Q: What does MS1 give for Ti₂TaOs intermetallic (P4/mmm) (remark: doubtful: it includes the strain energy of another functional's geometry)?
A: The formation energy per atom is -0.35 eV atom⁻¹.

Task: estimate the LDA result for Cs₆BiSbS₆ (R3m).
Answer: formation energy per atom -1.04 eV atom⁻¹

Q: What does r2SCAN-L give for Ir₃NiCu₂ intermetallic (P4mm) (remark: doubtful: it includes the strain energy of another functional's geometry)?
A: The formation energy per atom is 0.07 eV atom⁻¹.

Q: What does WC give for RbSbV₂O₆ (I-42m) (remark: doubtful: it includes the strain energy of another functional's geometry)?
A: The formation energy per atom is -1.90 eV atom⁻¹.

Q: What does SevenNet-0 (machine-learned potential) give for Ni8Sn3 (C2/m)?
A: The formation energy per atom is -0.19 eV atom⁻¹.

Q: What does PBEsol give for Zr3ZnIn2 (P4/mmm)?
A: The formation energy per atom is -0.35 eV atom⁻¹.

Task: estimate the PBEsol result for PtPd₂Ga intermetallic (P4/mmm).
Answer: formation energy per atom -0.46 eV atom⁻¹

Q: What does HSE06 give for the magnesium zinc sulfide MgZnS₂ (P1) (P1 order)?
A: The formation energy per atom is -1.23 eV atom⁻¹.

Task: estimate the PET-OMat-S (machine-learned potential) result for SrPdPb₃ intermetallic (I4mm).
Answer: formation energy per atom -0.37 eV atom⁻¹

Q: What does HSE06 give for Ag2B2S3Se (P1) (P1 order with 40% unlike pairs)?
A: The formation energy per atom is -0.27 eV atom⁻¹.

Task: estimate the r2SCAN result for HfTi4N (C2/c).
Answer: formation energy per atom -0.71 eV atom⁻¹

Task: estimate the r2SCAN result for CaLaAlSn intermetallic (Amm2).
Answer: formation energy per atom -0.64 eV atom⁻¹

Q: What does r2SCAN give for the strontium calcium tin oxide Sr₂CaSn₃O₉ (Pm)?
A: The formation energy per atom is -2.48 eV atom⁻¹.

Task: estimate the r2SCAN result for MgNbFeAl intermetallic (F-43m).
Answer: formation energy per atom 0.01 eV atom⁻¹

Task: estimate the PBEsol+D3(BJ) result for In₂AlBP₄ (Amm2) (remark: doubtful: it includes the strain energy of another functional's geometry).
Answer: formation energy per atom -0.08 eV atom⁻¹

Task: estimate the MACE-MPA-0 (machine-learned potential) result for CaLa2ZrO6 (R-3).
Answer: formation energy per atom -3.48 eV atom⁻¹